Simulation summary

(111)-oriented bcc W surface, d_slab = 4.6 Å by DFT-PBEsol (remark: doubtful) -> work function φ 4.10 eV; vs experiment: work function 4.3 eV (single crystal, (111) face, thermionic emission)
TaNb2CN2 (space group Imm2), (010) surface, 4.4 Å film by DFT-PBEsol -> calculated VBM–CBM gap 0.00 eV
ZnSnCTe (space group R3m), (11-20) surface, 5.7 Å film by MACE-MPA-0 (machine-learned potential) -> surface energy per unit area 0.02 J/m^2
lead oxide (PbO) (space group No. 129), 2D form, 2 layers thick by rVV10 -> electron affinity χ 2.57 eV